r2SCAN+rVV10 predicts that a free-standing (111) slab of polar orthorhombic (Pca21) ZrO₂ with 5 cation layers (polar c axis, -3% in-plane biaxial strain, 1 OH⁻ on the P+ face and 1 H⁺ on the P− face per 43 Å²) (remark: not checked against measurements) has a mean bond length of O bound to 3 cations (at the polarization's positive face) of 2.16 Å, a mean Bader charge of O bound to 3 cations (at the polarization's positive face) of -1.32 e, a mean bond length of O bound to 4 cations (at the polarization's positive face) of 2.17 Å, a mean Bader charge of O bound to 4 cations (at the polarization's positive face) of -1.34 e, a mean bond length of OH bound to 2 cations (at the polarization's positive face) of 2.23 Å and a mean Bader charge of OH bound to 2 cations (at the polarization's positive face) of -0.70 e. r2SCAN+rVV10 gives a slab model of the monoclinic Hf₀.₅Zr₀.₅O₂ (-111) surface (P21/c, free-standing, 2 cation layers) (alternating Hf/Zr layers, coverage of 4 H₂O per 44 Å² surface cell on each side) (remark: not checked against measurements) a mean bond length of O bound to 3 cations (at the surface) of 2.12 Å, a mean Bader charge of O bound to 3 cations (at the surface) of -1.32 e, a mean bond length of O bound to 4 cations (at the surface) of 2.18 Å, a mean Bader charge of O bound to 4 cations (at the surface) of -1.35 e, a mean bond length of OH bound to 1 cation (at the surface) of 2.16 Å and a mean Bader charge of OH bound to 1 cation (at the surface) of -0.69 e.